DFT results

| Compound | Space group | Theory | Reflectance at a wavelength of 450 nm [%] | Reflectance at a wavelength of 550 nm [%] | Reflectance at a wavelength of 633 nm [%] | Reflectance at a wavelength of 650 nm [%] |
|---|---|---|---|---|---|---|
| BaMg4Ga | Pmma | r²SCAN | 70 | 67 | 64 | 65 |
| La4YGa5 | P4/mmm | r²SCAN | 64 | 62 | 62 | 63 |
| La₄ZrAs₅ | I4 | r²SCAN+rVV10 | 37 | 38 | 38 | 38 |
| Pt₃GaO₈ | R3̄m | r²SCAN+rVV10 | 24 | 20 | 18 | 17 |